DFT results

ωB97M-V//ωB97X-D3(BJ) gives the homogeneous gas reaction in which ZrHF₃ and AlH₃ swap ligands to yield ZrH₂F₂ and AlH₂F (remark: not checked against measurements) a molar reaction enthalpy Δ_rH at T = 298 K of 42.8 kJ/mol, a Gibbs free energy of the products relative to the reactants at 100 °C and 1 bar of 37.4 kJ/mol, a Gibbs free energy of the products relative to the reactants at 200 °C and 1 bar of 35.9 kJ/mol, a Gibbs free energy of the products relative to the reactants at 300 °C and 1 bar of 34.4 kJ/mol and a Gibbs free energy of the products relative to the reactants at 400 °C and 1 bar of 32.9 kJ/mol.

ωB97M-V/SMD//B3LYP-D4 gives the Si–N bond-breaking reaction with two HF in aqueous etching of SiCN, modeled by the Si(CH₃)₂(NH₂)-NHSiH₃ cluster (3 further explicit waters, etchant at 1 mol/L, its parts already together, associative path) (remark: this method missed its lab check) a free energy of the product complex with respect to the isolated reactants at 25 °C of -81.4 kJ/mol.

rev-vdW-DF2 gives SiH₃SiH₂SiH₂(ads) on Si-terminated t-WSi₂(112) (Br precoverage = 6.4 nm⁻²) (1.24 nm² cell) (remark: the surface itself rearranges; the layer rearranges into a lower form than its reference) a shortest Si-Si bond length at the adsorbate/surface interface of 2.48 angstrom, a smallest bond length between Si of the adsorbate and W of the surface of 2.61 angstrom, a smallest bond length between H of the adsorbate and Si of the surface of 1.66 angstrom, a largest Si-H bond length inside the adsorbate of 1.71 angstrom and a longest silicon-silicon bond length in the adsorbate of 2.37 angstrom.

r²SCAN with HSE06 band edges gives Sc-site Pb in bixbyite Sc₂O₃ (on the 8a site with 6 O neighbours at a mean 2.12 Å, with the pure elements as reservoirs) (remark: not checked against measurements) a defect formation enthalpy with the Fermi energy at midgap of 8.13 eV and a preferred defect charge q with the electron chemical potential at mid-gap of 1 e.

LAK on r²SCAN geometries predicts that a Ga atom (neighbours O at 1.87, 1.91 and 1.94 Å; nearest metal Zn at 2.85 Å; 3.33 Å from the defect) with the most spin in its sphere at an O vacancy holding one H (charge 0; as H on metal; the missing O was bonded to 2 Ga and 2 Zn; nearest metals Zn at 1.9 Å, Ga at 2.0 Å, Zn at 2.4 Å, Ga at 2.4 Å and Zn at 3.4 Å) in a-GaZnO (Ga:Zn = 2:1) (remark: a learned potential made the glass; it may ionize in a larger cell; this form is never the stable one in HSE06) has an integrated s spin density within the atom's PAW sphere of 0.145 electrons, an α minus β p-electron population in the atom's PAW sphere of 0.078 electrons and a d-orbital spin population in the atom's PAW sphere of 0.009 electrons.

HSE06 gives Mg-site Au in magnesium oxide MgO in Fm3̄m, #225 (charge +2, spin 1/2, about D4h symmetry) a total spin-up minus spin-down population of the Au atoms of 0.38 electrons, a total spin-up minus spin-down population of the Mg atoms of 0.01 electrons and a total spin-up minus spin-down population of the O atoms of 0.61 electrons.

HSE06 ΔSCF predicts that an O atom (bonded to 3 Zr at 1.96 to 2.27 Å; 1.7 Å from the defect's centre; 0.5 Å into the amorphous ZrO2 from the interface) at an O vacancy (charge +2; 0.9 Å into the amorphous Al2O3 from the interface) in a stack of ZrO₂ on Al₂O₃ (both amorphous) (remark: atoms' shifts narrowly missed their lab check; one small model of the interface; includes a wider rearrangement of the stack; atoms move off their sites) has an O 1s chemical shift relative to the same atom in the absence of the defect of 0.90 eV.

HSE06 on r²SCAN geometries predicts that an O atom (bonded to 1 In and 3 Ga; 3.48 Å from the defect) at an O vacancy (charge +2; the missing O was bonded to 1 In and 2 Ga; nearest metals Ga at 1.7 Å, Ga at 2.0 Å, In at 2.5 Å, Ga at 3.0 Å and Ga at 3.0 Å) in a-InGaO (In:Ga = 1:2) (remark: such values missed their lab check; a learned potential made the glass) has a ¹⁷O NMR quadrupolar coupling parameter C_Q of 1.71 MHz.

r2SCAN gives NiSi2 in Fm-3m (fluorite-type structure, in shear on (001) along [100], other stresses relaxed) a ΔV/V_0 at shear strain γ = 1.4% of 0.0 %, a ΔV/V_0 at shear strain γ = 3.5% of 0.1 %, a ΔV/V_0 at shear strain γ = 7% of 0.2 %, a ΔV/V_0 at shear strain γ = 10.5% of 0.4 %, a ΔV/V_0 at shear strain γ = 14% of 0.7 % and a ΔV/V_0 at shear strain γ = 17.5% of 1.1 %.

PBEsol on r²SCAN geometries predicts that interstitial Rh in amorphous GeSe₂ (mean over cells' lowest sites) (remark: not checked against measurements; a learned potential made the glass; the guest binds to a flaw of the glass in some cells; charge or spin leaves the guest in some cells; a charge between them is left out, as it didn't stay on the guest; inside a band) has a (3+/+) defect level above the top of the valence band of -0.79 eV.

LDA on r²SCAN+rVV10 geometries gives a free-standing (110) film of 6 cation layers cut from rutile (P42/mnm) GeO2 (2×1 cell, bare, doped with 2 La for Ge and 1 O vacancy per 36 Å² cell, dopants in the second cation layer) (remark: not checked against measurements) a solution energy (taking up hexagonal La2O3 and giving off rutile GeO2) of 1.073 eV per La and a Δ(E_vac,near − E_vac,far) on doping (faces near to and far from the dopants) of -1.49 eV.

transition-state theory on r²SCAN+rVV10 predicts that the reaction Si-C + HBr → Si-Br + H-C of one molecule with one Si-C bond in organosilicate glass (SiCOH) with 25% of the bridging O atoms replaced by CH₂ (Si₃₂C₁₆O₄₈H₃₂ supercell) (at one 1.87 Å bond picked for a low transition state, with the attacked Si bonded to 2 O and 2 C, and the leaving C to 2 H and 2 Si at angles of 108°, 108° and 120° to the bond) (remark: not checked against measurements; the glass is a bond-switching model; rough, as the saddle's unstable mode wasn't resolved; no tunnelling or back reaction) has a base-10 logarithm of the ZPE-inclusive rate prefactor in s⁻¹ at 25 °C of 11.6, a log₁₀ of the elementary-step rate constant in s⁻¹ once the molecule has reached the bond, at 400 °C of 3.9, a log10 per-bond rate (s⁻¹, equilibrated with 1 bar of gas, 400 °C) of -2.7, a base-10 logarithm of the ZPE-inclusive rate prefactor in s⁻¹ at 400 °C of 12.4, a log₁₀ of the elementary-step rate constant in s⁻¹ once the molecule has reached the bond, at 900 °C of 7.8 and a log10 per-bond rate (s⁻¹, equilibrated with 1 bar of gas, 900 °C) of 0.9.